{"formula": "cubic Ag2O", "sg": "Pn-3m", "xc": "vdW-DF", "stiffness matrix element C11 [GPa]": 55.10, "stiffness matrix element C12 [GPa]": 54.89, "stiffness matrix element C44 [GPa]": 0.20}